Relaxed structures from a DFT study of these cases:
- Rh in place of one Si atom in the top plane of the Si-terminated IrSi(011) surface; axes b < a < c
- Rh in place of one Si atom 1.5 Å below the Si-terminated IrSi(011) surface; axes b < a < c
- Rh in place of one Si atom 2.7 Å below the Si-terminated IrSi(011) surface; axes b < a < c
- Rh in place of one Si atom 4.5 Å below the Si-terminated IrSi(011) surface; axes b < a < c

They can include metastable forms, forms that only their symmetry keeps from distorting, and reference structures, such as a clean host or a free molecule. Many lattices were held, and may come from another functional. Learned potentials proposed many of the starting structures, and made any amorphous part.

A slab (32 Ir, 1 Rh and 31 Si atoms), relaxed in rev-vdW-DF2 with the first 20 atoms held:
64
Lattice="9.0045 0 0 -2.1388 8.7468 0 0 0 24.1" pbc="T T F"
Si 1.628 0.965 5.5
Si 7.384 2.563 5.5
Si 5.061 5.339 5.5
Si 1.812 6.936 5.5
Ir 3.87 0.513 6.288
Ir 8.356 0.492 6.288
Ir 2.784 4.865 6.288
Ir 7.303 4.887 6.288
Ir 0.675 2.987 6.55
Ir 5.194 3.008 6.55
Ir -0.377 7.381 6.55
Ir 4.108 7.36 6.55
Si 6.166 0.937 7.338
Si 2.918 2.535 7.338
Si 0.594 5.311 7.338
Si 6.351 6.908 7.338
Si 2.835 0.018 8.418
Si 8.591 1.615 8.418
Si 6.268 4.391 8.418
Si 3.02 5.989 8.418
Ir 4 3.915 9.246
Ir -1.577 8.285 9.24
Ir 2.967 8.309 9.208
Ir -0.473 3.926 9.252
Ir 1.889 2.024 9.474
Ir 6.418 2.069 9.452
Ir 0.849 6.434 9.451
Ir 5.33 6.402 9.493
Si 4.165 1.594 10.203
Si 1.796 4.35 10.245
Si -1.425 5.949 10.228
Si 5.228 8.738 10.268
Si 0.728 0.726 11.338
Si 4.194 5.091 11.34
Si 1.877 7.857 11.312
Si 7.444 3.464 11.357
Ir -0.43 7.389 12.028
Ir 5.157 3.011 12.12
Ir 3.04 1.131 12.238
Ir 0.668 3.024 12.176
Ir 4.087 7.401 12.157
Ir 6.475 5.498 12.326
Ir 1.981 5.551 12.331
Ir 7.574 1.141 12.378
Si 2.958 3.443 13.088
Si -0.25 5.117 13.143
Si 6.398 7.796 13.138
Si 5.261 0.698 13.158
Si -0.055 8.389 14.216
Si 5.387 4.137 14.292
Si 3.08 6.821 14.316
Si -0.332 2.535 14.385
Ir 2.034 1.999 14.83
Ir 6.35 2.001 14.989
Ir 5.392 6.465 15.004
Ir 7.603 4.614 15.106
Ir 0.825 6.241 15.116
Ir 4.255 0.116 15.232
Ir 8.873 0.196 15.166
Ir 3.15 4.52 15.172
Si 4.39 8.457 15.78
Si 4.152 2.478 15.898
Si -1.36 6.891 15.934
Rh 0.784 3.833 16.167

A slab (32 Ir, 1 Rh and 31 Si atoms), relaxed in rev-vdW-DF2 with the first 20 atoms held:
64
Lattice="9.0045 0 0 -2.1388 8.7468 0 0 0 24.1" pbc="T T F"
Si 1.628 0.965 5.5
Si 7.384 2.563 5.5
Si 5.061 5.339 5.5
Si 1.812 6.936 5.5
Ir 3.87 0.513 6.288
Ir 8.356 0.492 6.288
Ir 2.784 4.865 6.288
Ir 7.303 4.887 6.288
Ir 0.675 2.987 6.55
Ir 5.194 3.008 6.55
Ir -0.377 7.381 6.55
Ir 4.108 7.36 6.55
Si 6.166 0.937 7.338
Si 2.918 2.535 7.338
Si 0.594 5.311 7.338
Si 6.351 6.908 7.338
Si 2.835 0.018 8.418
Si 8.591 1.615 8.418
Si 6.268 4.391 8.418
Si 3.02 5.989 8.418
Ir -0.473 3.935 9.237
Ir 2.955 8.309 9.226
Ir 3.998 3.922 9.257
Ir -1.57 8.274 9.252
Ir 6.42 2.068 9.443
Ir 0.832 6.446 9.408
Ir 5.313 6.404 9.449
Ir 1.897 2.042 9.476
Si 4.165 1.594 10.206
Si 7.552 5.924 10.215
Si 5.225 8.721 10.242
Si 1.808 4.402 10.29
Si 0.747 0.725 11.339
Si 1.899 7.796 11.337
Si 7.468 3.451 11.353
Si 4.221 5.058 11.372
Ir -0.433 7.358 11.912
Ir 0.693 3.019 12.122
Ir 5.186 2.98 12.104
Ir 4.114 7.373 12.135
Ir 3.044 1.107 12.236
Ir 7.574 1.119 12.333
Ir 6.529 5.475 12.351
Ir 2.039 5.49 12.47
Si 5.288 0.649 13.234
Si 3.014 3.356 13.217
Si -0.219 5.052 13.242
Si 6.426 7.787 13.206
Si -0.075 2.284 14.284
Si 5.753 3.929 14.303
Si 3.404 6.632 14.343
Rh 0.157 8.118 14.27
Ir 2.251 1.828 15.112
Ir 6.686 1.771 15.1
Ir 5.679 6.245 15.135
Ir 0.042 0.06 15.282
Ir -1.011 4.299 15.33
Ir 3.534 4.344 15.289
Ir 1.246 6.07 15.328
Ir 2.428 8.656 15.4
Si -1.044 6.67 15.765
Si 4.529 2.305 15.863
Si 1.239 3.797 15.93
Si 4.689 8.24 15.941

A slab (32 Ir, 1 Rh and 31 Si atoms), relaxed in rev-vdW-DF2 with the first 20 atoms held:
64
Lattice="9.0045 0 0 -2.1388 8.7468 0 0 0 24.1" pbc="T T F"
Si 1.628 0.965 5.5
Si 7.384 2.563 5.5
Si 5.061 5.339 5.5
Si 1.812 6.936 5.5
Ir 3.87 0.513 6.288
Ir 8.356 0.492 6.288
Ir 2.784 4.865 6.288
Ir 7.303 4.887 6.288
Ir 0.675 2.987 6.55
Ir 5.194 3.008 6.55
Ir -0.377 7.381 6.55
Ir 4.108 7.36 6.55
Si 6.166 0.937 7.338
Si 2.918 2.535 7.338
Si 0.594 5.311 7.338
Si 6.351 6.908 7.338
Si 2.835 0.018 8.418
Si 8.591 1.615 8.418
Si 6.268 4.391 8.418
Si 3.02 5.989 8.418
Ir -0.482 3.942 9.216
Ir 4.008 3.906 9.27
Ir -1.559 8.273 9.272
Ir 2.953 8.305 9.251
Ir 6.414 2.062 9.43
Ir 1.888 2.03 9.465
Ir 0.853 6.43 9.472
Ir 5.313 6.396 9.478
Si 4.135 1.58 10.195
Si 1.813 4.337 10.229
Si -1.433 5.97 10.228
Si 5.232 8.728 10.245
Si 0.75 0.742 11.349
Si 7.397 3.482 11.296
Si 1.839 7.864 11.339
Si 4.113 5.046 11.417
Ir 5.171 2.938 11.997
Ir 0.608 3.113 12.028
Ir -0.451 7.39 12.152
Ir 4.079 7.407 12.15
Ir 3.021 1.137 12.298
Ir 7.579 1.155 12.32
Ir 6.413 5.506 12.289
Ir 1.917 5.599 12.26
Si 5.294 0.707 13.095
Si -0.328 5.075 13.083
Si 6.36 7.837 13.129
Rh 3.004 3.485 13.411
Si 5.214 4.26 14.22
Si -0.339 2.588 14.251
Si 2.934 6.859 14.298
Si -0.213 8.714 14.295
Ir 6.28 2.125 14.843
Ir 0.648 6.491 14.824
Ir 5.258 6.555 14.924
Ir 4.163 0.288 15.11
Ir 7.542 4.631 15.077
Ir 8.698 0.318 15.172
Ir 1.761 2.203 15.402
Ir 3.018 4.815 15.634
Si 4.255 8.577 15.747
Si 4.092 2.652 15.756
Si -1.497 6.969 15.791
Si 0.729 4.262 15.928

A slab (32 Ir, 1 Rh and 31 Si atoms), relaxed in rev-vdW-DF2 with the first 20 atoms held:
64
Lattice="9.0045 0 0 -2.1388 8.7468 0 0 0 24.1" pbc="T T F"
Si 1.628 0.965 5.5
Si 7.384 2.563 5.5
Si 5.061 5.339 5.5
Si 1.812 6.936 5.5
Ir 3.87 0.513 6.288
Ir 8.356 0.492 6.288
Ir 2.784 4.865 6.288
Ir 7.303 4.887 6.288
Ir 0.675 2.987 6.55
Ir 5.194 3.008 6.55
Ir -0.377 7.381 6.55
Ir 4.108 7.36 6.55
Si 6.166 0.937 7.338
Si 2.918 2.535 7.338
Si 0.594 5.311 7.338
Si 6.351 6.908 7.338
Si 2.835 0.018 8.418
Si 8.591 1.615 8.418
Si 6.268 4.391 8.418
Si 3.02 5.989 8.418
Ir -0.481 3.917 9.249
Ir 4.006 3.905 9.245
Ir -1.57 8.268 9.234
Ir 2.944 8.319 9.221
Ir 1.884 2.021 9.431
Ir 6.398 2.057 9.469
Ir 0.849 6.433 9.466
Ir 5.312 6.394 9.456
Si 4.121 1.598 10.247
Si 1.819 4.322 10.179
Si -1.438 5.96 10.243
Si 5.24 8.717 10.242
Si 0.784 0.687 11.339
Si 7.398 3.442 11.346
Si 1.926 7.903 11.344
Si 4.177 5.005 11.411
Ir 0.653 3.041 11.998
Ir 1.892 5.628 12.134
Ir 4.136 7.344 12.139
Ir -0.38 7.41 12.1
Ir 5.195 2.962 12.207
Ir 7.595 1.114 12.332
Ir 6.524 5.481 12.338
Ir 3.116 1.131 12.397
Si -0.245 5.029 13.182
Si 6.461 7.789 13.21
Si 5.388 0.63 13.264
Rh 2.899 3.575 13.299
Si 0.048 2.225 14.263
Si 3.452 6.58 14.341
Si 0.247 8.25 14.31
Si 5.793 3.88 14.386
Ir 1.205 6.062 15.001
Ir 6.777 1.73 15.112
Ir 5.753 6.202 15.141
Ir 2.351 1.802 15.187
Ir -0.95 4.258 15.302
Ir 2.469 8.631 15.345
Ir -1.954 8.717 15.311
Ir 3.688 4.351 15.564
Si 1.331 3.813 15.846
Si -0.973 6.608 15.837
Si 4.748 8.199 15.873
Si 4.616 2.229 15.954

A slab (32 Ir, 1 Rh and 31 Si atoms), relaxed in rev-vdW-DF2 with the first 20 atoms held:
64
Lattice="9.0045 0 0 -2.1388 8.7468 0 0 0 24.1" pbc="T T F"
Si 1.628 0.965 5.5
Si 7.384 2.563 5.5
Si 5.061 5.339 5.5
Si 1.812 6.936 5.5
Ir 3.87 0.513 6.288
Ir 8.356 0.492 6.288
Ir 2.784 4.865 6.288
Ir 7.303 4.887 6.288
Ir 0.675 2.987 6.55
Ir 5.194 3.008 6.55
Ir -0.377 7.381 6.55
Ir 4.108 7.36 6.55
Si 6.166 0.937 7.338
Si 2.918 2.535 7.338
Si 0.594 5.311 7.338
Si 6.351 6.908 7.338
Si 2.835 0.018 8.418
Si 8.591 1.615 8.418
Si 6.268 4.391 8.418
Si 3.02 5.989 8.418
Ir -1.62 8.28 9.062
Ir -0.493 3.928 9.199
Ir 3.993 3.915 9.211
Ir 2.926 8.295 9.226
Ir 1.87 2.028 9.397
Ir 6.39 2.049 9.44
Ir 5.321 6.384 9.459
Ir 0.811 6.451 9.47
Si 1.84 4.359 10.301
Si -1.422 5.933 10.323
Si 5.24 8.698 10.284
Si 4.107 1.552 10.358
Si 7.74 3.245 11.349
Rh 1.128 0.28 11.366
Si 4.502 4.753 11.398
Si 2.219 7.55 11.392
Ir 0.96 2.716 12.238
Ir 5.535 2.705 12.306
Ir 4.43 7.078 12.284
Ir 7.907 0.861 12.413
Ir 0.06 7.002 12.438
Ir 2.334 5.145 12.481
Ir 6.83 5.244 12.464
Ir 3.444 0.819 12.556
Si 5.681 0.377 13.262
Si 3.31 3.145 13.322
Si 0.035 4.722 13.278
Si 6.75 7.56 13.258
Si 0.085 2.16 14.445
Si 5.844 3.847 14.439
Si 3.464 6.52 14.437
Si 0.28 8.225 14.513
Ir 6.793 1.674 15.054
Ir 1.192 6.041 15.095
Ir 5.787 6.16 15.122
Ir 2.367 1.779 15.223
Ir 2.521 8.598 15.337
Ir -0.921 4.193 15.358
Ir 3.639 4.281 15.391
Ir -1.938 8.654 15.365
Si -0.984 6.541 15.944
Si 4.769 8.15 15.936
Si 4.644 2.196 15.963
Si 1.344 3.788 15.968
